compound, symmetry, system, method, remark, result
monoclinic ordered Ga₀.₁₂₅Al₀.₈₇₅N, "Cm, No. 8", "Sb-for-Al substitution, alloy with ordered site occupancy, 4b crystallographic site with 4 adjacent nitrogen atoms, 1.89 Å away on average", r2SCAN, -, "local magnetic moment on the Sb atom in charge state -1, within its PAW sphere 0.18 μ_B"
Si(100)-(2×1):Cl with Cl–Si–Si–Cl dimers, -, "C atom (in CH3; bonded to 3 H, and to Si of the surface) of reacted AlMe3 (split into C2H6AlCl (with Cl from the slab, with no bond to the surface) and CH3 (on Si)), surface coverage 0.85 nm⁻²", HSE06 ΔSCF on r2SCAN+rVV10 geometries, "its lab check passed, but had no case like this; other products may be lower", "E_B(C 1s) (adsorbate-free surface E_vac = 0, calibrated to one experimental line) 289.46 eV"
IrSn4, Ccce, "r2SCAN structure, axes c < a < b", PBEsol, -, G/A (ballistic) across (111) 0.414 ×10¹⁵ S/m²
bare Cu(111) slab, -, "(cyclopentadienyl)tris(dimethylamido)hafnium adsorbed on a full inhibitor layer of benzotriazole (bound by benzotriazole → C6H4N3* + ½ H2; 4.7 per nm²), less one molecule per cell,, 1.48 nm² supercell, gas pressure 10 Pa", transition-state theory on rev-vdW-DF2//r2SCAN+rVV10, not checked against measurements; with estimated vibrations, "lg θ_eq for molecular adsorption at 250 °C, with no reactions considered -9.6"